Simulation summary

| Compound | Symmetry | System | Method | Remark | Result |
|---|---|---|---|---|---|
| HfPtSi | Pnma | - | r²SCAN | - | computed VBM–CBM gap 0.00 eV |
| cubic Ge7C | #215 | - | PET-OMAD-S (machine-learned potential) | - | bulk modulus B0 82 GPa |
| Cr3Ge | Pm-3n | Al substituting for Ge, 1 in 8 | GGA-PBEsol | - | mean density of states in a window of roughly ±0.4 eV centred on EF 0.730 states/eV per atom |
| CaAs | P-62m | (10-10) surface, 11.3 Å film | GGA-PBEsol | - | work function φ 3.17 eV |
| triclinic CuFeBr2I2 | #1 | S at the I position (site 1 of 2), on 1 of 8 sublattice sites | r²SCAN | - | computed energy of the lowest unoccupied state relative to the highest occupied state 0.305 eV |
| orthorhombic Cs2CuMnI3Cl3 | #42 | - | r²SCAN | - | formation energy per atom -1.40 eV/atom |
| rhombohedral Sr2PdZnAl6 | #148 | Si at the Al position, on 1 of 24 sublattice sites | HSE06 | - | mean density of states in a window of roughly ±0.4 eV centred on EF 0.247 states/eV per atom |
| ScHfIr2 | - | (100) film, about 9 Å thick ({110} on the underlying cubic axes), with Pt for the outermost Ir | GGA-PBEsol | - | mean nearest-neighbour distance 2.742 Å; vertical height h between the lowest and highest atoms 7.084 Å; nearest-neighbor distance between a substituted site and the rest of the film 2.681 Å |
| Ta5W2 | R-3m | (0001) surface, 19.5 Å film | GGA-PBEsol | - | γ_surf 3.46 J m-2 |
| (110) monoclinic Sr2Mn2SnO8 surface | #12 | d_slab = 10.4 Å | r²SCAN | - | highest spin magnetic moment among all atomic sites 2.622 μB |
| (001) monoclinic TiVO4 surface | #11 | d_slab = 17.9 Å | HISS | doubtful: it includes the strain energy of another functional's geometry | γ_surf 0.90 J m-2 |
| cubic TaRu3B | #221 | Mo at the Ta position, on 1 of 8 sublattice sites | r2SCAN+D3(BJ) | - | mean density of states in a window of roughly ±0.4 eV centred on EF 0.311 states/eV per atom |